A neutral Cr vacancy (V_Cr) (site 2 of 3) in pseudo-hollandite TlCr₅S₈ (simulation box of 28 atoms) was studied in r2SCAN (remark: not the ground state), where its mean outward shift of the defect site's first shell of neighbours equals 0.060 Å and its largest shift of a host atom equals 0.644 Å.

Substitutional C on the N site (C_N) in Sr₃IrN₃ (P6₃/m) (site fraction 1/12) was studied in HSE06, where its substitution energy equals 1.3 eV.

Neutral antisite Sr on the Sc sublattice (Sr_Sc) in Sr₂ScZrO₆ (P2₁/c) (40-atom host supercell, chemical potentials taken from the elemental phases) was studied in HSE06 (remark: doubtful: it includes the strain energy of another functional's geometry), where its defect formation energy equals 6.9 eV.

Within LDA, a film, in (101̄0) orientation, of VNi₃ (around 8 angstroms thick, outermost nickel swapped out for palladium) is found to have a calculated band gap of 0.0 eV.

Within HSE06, the (110) face of Y₂IrNi (Amm2) (t_film = 8.4 Å) is found to have a density of states within about 0.2 eV of the Fermi level of 0.397 states/eV per atom.

Within PET-MAD-S 1.6 (machine-learned potential), Y₂Zn₃ (Cmcm) is found to have an elastic Debye temperature of 273.4 K.

Within r2SCAN+D3(BJ), neutral antisite W on the Mo sublattice (W_Mo) in ordered ZrW₀.₅Mo₀.₅C₂ (P2/m) (32-atom host supercell, chemical potentials taken from the elemental phases) is found to have a defect formation energy of 0.0 eV.

Within HSEsol, neutral antisite Ga on the P sublattice (Ga_P) in ordered Ga₀.₂Al₀.₈P₀.₈As₀.₂ (I4̄) (simulation box of 40 atoms) is found to have a calculated widest gap near the Fermi level of 0.615 eV, a calculated gap between filled and empty levels of 0.615 eV, a net spin moment of the cell of 2 μB and a largest spin moment on one atom of 0.298 μB.

Substitutional Hg on the Ga site (Hg_Ga) in UCoGa (P6̄2m) (11.1% Hg doping) was studied in PBEsol, where its density of states within about 0.4 eV of the Fermi level equals 1.543 states/eV per atom, its spin polarisation near the Fermi level equals 37.88 %, its net spin moment of the cell equals 8.665 μB and its largest spin moment on one atom equals 1.158 μB.

A two-dimensional crystal of NiSeS (R3̄m) (1 layer thick) was studied in r2SCAN+D3(BJ), where its calculated band gap equals 0.0 eV.

Within PBEsol+D3(BJ)-ATM, U₂SbN₂ (I4/mmm) is found to have a net moment of 0.6 μB/atom.

The (100) face of germanium(IV) sulfide (GeS₂) (Fdd2) (t_film = 9.2 Å) was studied in PBEsol, where its electron affinity equals 4.1 eV.

Within PBEsol+D3(BJ), substitutional N on the O site (N_O) (site 2 of 2) in CaSn₂O₃ (Pnma) (8.33% N doping) is found to have a net spin moment of the cell of 1 μB and a largest spin moment on one atom of 0.282 μB.

Experimentally, Cu2GeS3 (Cc) has a formation enthalpy of -213.7 kJ/mol (298 K, EMF). copper germanium sulfide (Cu₂GeS₃) (Fdd2) was studied in r2SCAN, where its energy of formation equals -0.4 eV/atom.

Within r2SCAN, substitutional Sn on the In site (Sn_In) in TlSe-type In₀.₅Ga₀.₅Te (site fraction 1/8) (remark: doubtful: the cell's symmetry or starting geometry may have kept it from a lower structure) is found to have a substitution energy of 0.9 eV.

Within MACE-MPA-0 (machine-learned potential), NiPd₇Al₈ (R3) is found to have an energy of formation of -0.9 eV/atom.